Ga4CuNi5 (space group No. 123) | WC | density of states within about 0.2 eV of the Fermi level 0.472 states/eV per atom